Computed values

compound  space group  system  functional  remark  result
Mo2Ni3Au3  Pmmn  -  PBEsol+DMFT  -  largest lasting moment of a d shell in the paramagnet 0.794 μB; largest instantaneous moment of a d shell 2.011 μB; mass enhancement of the quasiparticles 1.451
TmMn2Ge2  I4/mmm  +1.5% equibiaxial strain in (110)  PBEsol+DMFT  -  largest lasting moment of a d shell in the paramagnet 2.310 μB; largest instantaneous moment of a d shell 2.844 μB
W2CrS4Se2  P3m1  -  PBEsol+DMFT  -  largest lasting moment of a d shell in the paramagnet 0.087 μB; largest instantaneous moment of a d shell 2.019 μB
Mn3Si2Te6  P-31c  -  PBEsol+DMFT  not the ground state  largest lasting moment of a d shell in the paramagnet 4.085 μB; largest instantaneous moment of a d shell 4.155 μB
Fe11Si5  Pm-3m  -  PBEsol+DMFT  -  largest lasting moment of a d shell in the paramagnet 2.369 μB; largest instantaneous moment of a d shell 2.626 μB
FeCo2Pt4Ni  P2/m  -1% biaxial strain in the (100) plane  PBEsol+DMFT  -  largest lasting moment of a d shell in the paramagnet 2.588 μB; largest instantaneous moment of a d shell 2.829 μB
Ni5Ag3  Cmmm  -  PBEsol+DMFT  -  largest lasting moment of a d shell in the paramagnet 0.450 μB; largest instantaneous moment of a d shell 1.023 μB; mass enhancement of the quasiparticles 3.034
MoSeTe  P3m1  lattice parameters set to MnSeTe values  PBEsol+DMFT  -  largest lasting moment of a d shell in the paramagnet 0.570 μB; largest instantaneous moment of a d shell 1.986 μB; mass enhancement of the quasiparticles 1.439
C12H10CuN12  P-1  +0.75% equibiaxial strain in (001)  PBEsol+DMFT  -  largest lasting moment of a d shell in the paramagnet 0.716 μB; largest instantaneous moment of a d shell 0.874 μB
NbGa2O4  Imma  -  PBEsol+DMFT  -  largest lasting moment of a d shell in the paramagnet 1.181 μB; largest instantaneous moment of a d shell 1.818 μB; mass enhancement of the quasiparticles 3.516
La2Co  R-3m  lattice parameters set to La2Rh values  PBEsol+DMFT  -  largest lasting moment of a d shell in the paramagnet 0.032 μB; largest instantaneous moment of a d shell 1.397 μB; mass enhancement of the quasiparticles 1.049
NbNi4Co  F-43m  -  PBEsol+DMFT  -  largest lasting moment of a d shell in the paramagnet 1.257 μB; largest instantaneous moment of a d shell 1.756 μB; mass enhancement of the quasiparticles 3.165
Rb2NaCrI6  P-3m1  -  PBEsol+DMFT  -  largest lasting moment of a d shell in the paramagnet 3.391 μB; largest instantaneous moment of a d shell 3.570 μB
Y2FeC  Immm  -  PBEsol+DMFT  -  largest lasting moment of a d shell in the paramagnet 0.692 μB; largest instantaneous moment of a d shell 1.881 μB; mass enhancement of the quasiparticles 1.638
ZrCo2P2  P-3m1  -  PBEsol+DMFT  -  largest lasting moment of a d shell in the paramagnet 0.141 μB; largest instantaneous moment of a d shell 1.383 μB; mass enhancement of the quasiparticles 1.231
SrRuNi3O8  R-3m  -  PBEsol+DMFT  -  largest lasting moment of a d shell in the paramagnet 2.112 μB; largest instantaneous moment of a d shell 2.528 μB
Cr4Cu2CN  Pmm2  -0.75% [001] uniaxial strain  PBEsol+DMFT  -  largest lasting moment of a d shell in the paramagnet 0.796 μB; largest instantaneous moment of a d shell 2.231 μB; mass enhancement of the quasiparticles 1.566
Mn5Sn6  Immm  on the lattice of Mn5Ga6  PBEsol+DMFT  -  largest lasting moment of a d shell in the paramagnet 1.376 μB; largest instantaneous moment of a d shell 2.216 μB; mass enhancement of the quasiparticles 2.425
ErCoC  P42/mmc  +1.6% [100] uniaxial strain  PBEsol+DMFT  -  largest lasting moment of a d shell in the paramagnet 0.663 μB; largest instantaneous moment of a d shell 1.555 μB; mass enhancement of the quasiparticles 2.147
CsCrSO6  P312  on the lattice of CsMoSO6  PBEsol+DMFT  -  largest lasting moment of a d shell in the paramagnet 1.142 μB; largest instantaneous moment of a d shell 1.903 μB; mass enhancement of the quasiparticles 3.430
Co4Al3Ge  Pmmm  -3% [001] uniaxial strain  PBEsol+DMFT  -  largest lasting moment of a d shell in the paramagnet 0.201 μB; largest instantaneous moment of a d shell 1.338 μB; mass enhancement of the quasiparticles 1.442
MoSbF6  R-3  on the lattice of MoBiF6  PBEsol+DMFT  -  largest lasting moment of a d shell in the paramagnet 2.882 μB; largest instantaneous moment of a d shell 2.973 μB
Fe2Co2Pd3  R3m  +0.8% equibiaxial strain in (0001)  PBEsol+DMFT  -  largest lasting moment of a d shell in the paramagnet 2.581 μB; largest instantaneous moment of a d shell 2.814 μB
MnCo4Pd  P2/m  -  PBEsol+DMFT  -  largest lasting moment of a d shell in the paramagnet 3.630 μB; largest instantaneous moment of a d shell 3.770 μB